## Sc3AsTe [Pnma]
r2SCAN meta-GGA results
density: 5.06 g/cm³
energy above competing phases: 16 meV/atom
cohesive energy: 4.67 eV/atom
states at Fermi level: 0.75 per eV per atom

## triclinic La$_{2}$Y$_{68}$Hf$_{3}$Mo$_{11}$O$_{144}$ [P$\bar{1}$, triclinic]
r2SCAN meta-GGA results
density: 5.51 g/cm³
energy above competing phases: 6 meV/atom
cohesive energy: 6.99 eV/atom

## rhombohedral SrScZr$_{2}$N$_{4}$ [R$\bar{3}$m, rhombohedral]
r2SCAN meta-GGA results
density: 5.90 g/cm³
cohesive energy: 6.37 eV/atom
states at Fermi level: 0.174 per eV per atom

## rhombohedral Ti$_{3}$C$_{2}$As [R$\bar{3}$m, rhombohedral]
r2SCAN meta-GGA results
density: 5.51 g/cm³
energy above competing phases: 9 meV/atom
cohesive energy: 6.36 eV/atom
states at Fermi level: 0.47 per eV per atom

## beta-MgPd3 [Pm-3m]
r2SCAN meta-GGA results
density: 9.39 g/cm³
energy above competing phases: 8 meV/atom
cohesive energy: 3.96 eV/atom
states at Fermi level: 0.92 per eV per atom

## ZnGeI4 [Cmcm]
r2SCAN meta-GGA results
density: 4.85 g/cm³
energy above competing phases: 64 meV/atom
cohesive energy: 2.17 eV/atom

## tetragonal NbCuAg [P4/nmm, tetragonal]
r2SCAN meta-GGA results
density: 9.37 g/cm³
energy above competing phases: 68 meV/atom
cohesive energy: 4.33 eV/atom
states at Fermi level: 0.48 per eV per atom

## trigonal Ta$_{7}$S$_{12}$ [P$\bar{3}$1m, trigonal]
r2SCAN+rVV10 results
density: 7.84 g/cm³
energy above competing phases: 15 meV/atom
cohesive energy: 6.26 eV/atom
states at Fermi level: 0.37 per eV per atom

## tetragonal La$_{4}$Os$_{2}$Si$_{2}$SbO$_{2}$Br [P4/nmm, tetragonal]
r2SCAN+rVV10 results
density: 7.94 g/cm³
energy above competing phases: 38 meV/atom
cohesive energy: 6.38 eV/atom
states at Fermi level: 0.25 per eV per atom

## KW3Si6 [P4/nmm], no spin
r2SCAN+rVV10 results
density: 6.43 g/cm³
cohesive energy: 5.55 eV/atom
states at Fermi level: 0.604 per eV per atom

## orthorhombic Ru$_{3}$Rh [Amm2, orthorhombic]
r2SCAN meta-GGA results
density: 12.46 g/cm³
energy above competing phases: 2 meV/atom
cohesive energy: 6.07 eV/atom
states at Fermi level: 0.76 per eV per atom

## CrSi2P4 [R3m]
r2SCAN meta-GGA results
density: 2.93 g/cm³
cohesive energy: 4.01 eV/atom